Simulation summary

We ran r2SCAN+rVV10 with HSE06 band edges on P-6m2 TaN(11-20) on P63/mmc AgCoO2(0001) (remark: this method failed a lab check: a barrier's change between two metals on one substrate) and found that its n-type barrier height is 1.46 eV and its p-type barrier height is 1.33 eV.
When an α-Pt2Si(100)/tetragonal InGaAs2(100) [zincblende (110)] Schottky contact is calculated with r2SCAN+rVV10 with HSE06 band edges (remark: this method failed a lab check: a barrier's change between two metals on one substrate), the n-type barrier height is -0.00207 eV and the p-type barrier height is 0.561 eV.